Computed values

crystal & symmetry & system & functional & wavenumber of the lowest-lying optical phonon at the Brillouin zone centre (negative if imaginary) [cm-1] \\
\hline
ScSeF & #12 & (001) in-plane biaxial strain of +1.5% & MACE-MPA-0+D3(BJ) (machine-learned potential) & 82.17 \\
InB4NAs4 & #160 & - & GFN1-xTB (tight binding) & 51.54 \\
RhLi2Ga intermetallic & #123 & - & DFT-PBEsol & 149.4 \\
yttrium molybdenum germanide YMoGe & #129 & - & DFT-PBEsol & 106.2 \\
YNiIn intermetallic & #189 & - & DFT-r2SCAN & 86.65 \\
BaSrAgBi & F-43m & +1.5% biaxial strain in the (111) plane & DFT-HSE06 & 49.41 \\
ordered ScTe0.5Se1.5 & #1 & (010) in-plane biaxial strain of -4.5% & SOGGA & 39.33 \\
Ru2NiAl3 intermetallic & #65 & - & DFT-PBEsol & 145.7 \\